Calculated properties

SrCa$_{3}$Pd$_{4}$Ag$_{4}$ (space group Pmm2, #25) / r2SCAN / ρ: 7.175 g/cm³ / average distance from each atom to its closest neighbor: 2.908 Å / length of lattice vector a: 5.492 Å / b: 5.717 Å / c: 7.850 Å / average distance between Ca and its 16 nearest neighbours: 3.305 Å
BaS (space group R$\bar{3}$m, #166), +0.8% biaxial strain in the (111) plane / HSE12 / calculated width of the largest electronic gap close to E$_{F}$: 3.385 eV / calculated HOMO-LUMO gap: 3.385 eV; vs experimental value: unstrained BaS (Fm-3m): band gap 4.0 eV
Sn5TeSe5 (space group P-1), S substituting for Se (site 1 of 3), 1 in 15 / LDA / substitutional energy: -0.1 eV
In$_{2}$Al$_{3}$P$_{3}$Sb$_{2}$ (space group R3m, #160) / r2SCAN / length of lattice vector a: 4.173 Å / c: 51.67 Å / ρ: 4.136 g/cm³ / average distance from each atom to its closest neighbor: 2.523 Å / smallest interatomic separation: 2.378 Å